Computed values

| compound | case | method | remark | largest free energy barrier at 25 °C measured from the reactants or any preceding minimum [kJ mol⁻¹] |
|---|---|---|---|---|
| neutral aqueous hydrolysis of GeH₂F–SiH₃ (a cluster mimicking SiGe) at the Ge–Si bond | associative reaction in pure water with 3 more waters included explicitly, alternative to the lowest route found | ωB97M-V/C-PCM//B3LYP-D4 | this method missed its lab check; rough, as a constrained structure stands in for a saddle; ωB97M-V's barriers for Ge and SiGe are far above those from measured etch rates | 181.9 |